Computed values

According to r2SCAN, the (010) facet of AlZr<sub>3</sub>Ge<sub>2</sub>Si<sub>3</sub> (space group Cmcm) has a surface energy of 1.51 J/m². According to r2SCAN, the (11-23) surface of Y2WIr3 (space group R-3m) has a surface energy of 2.16 J/m². According to r2SCAN, the (311) facet of In<sub>6</sub>Rh<sub>3</sub>Te (space group Fmm2) has a surface energy of 0.96 J/m². According to r2SCAN, the (001) facet of CuLiSi<sub>2</sub>B<sub>12</sub> (space group Pc) (remark: may be polar) has a surface energy of 2.44 J/m². At the r2SCAN level, the (110) facet of RuSi<sub>2</sub> (space group C2/m) shows a surface energy of 1.72 J/m². At the r2SCAN+rVV10 level, the (001) surface of CuGaSe2 (space group P2/m) shows a surface energy of 0.15 J/m². According to r2SCAN, the (1-10) facet of Mo<sub>6</sub>InLi<sub>11</sub>O<sub>24</sub> (space group P1) has a surface energy of 0.41 J/m². According to r2SCAN, the (10-11) facet of PdGe<sub>64</sub> (space group R-3m) has a surface energy of 1.03 J/m². At the r2SCAN level, the (101) facet of Os<sub>2</sub>ThP<sub>2</sub> (space group Pnma) (remark: may be polar) shows a surface energy of 1.57 J/m². At the r2SCAN level, the (110) surface of Ir3CuBe4 (space group Im-3m) shows a surface energy of 2.50 J/m². At the r2SCAN level, the (101) facet of Ga<sub>7</sub>Be<sub>3</sub>Pt<sub>2</sub>Ir<sub>8</sub> (space group P4mm) shows a surface energy of 1.68 J/m². According to r2SCAN+rVV10, the (0001) surface of PmCd2F7 (space group P-1) has a surface energy of 0.73 J/m².